crystal & system & method & remark & ⁷¹Ga C_Q [MHz] & quadrupolar asymmetry parameter η$_Q$ \\
\hline
amorphous Ga-Zn-O with Ga:Zn = 5:1 & Ga atom (bonded to 5 O; 3.78 Å from the defect) at interstitial H (charge -1; as H on metal; nearest metals Ga at 1.5 Å, Ga at 1.8 Å, Ga at 3.0 Å, Ga at 3.1 Å and Ga at 3.2 Å) & r²SCAN & such values missed their lab check; a learned potential made the glass; usually not the lowest form at this charge & 8.5 & 0.85 \\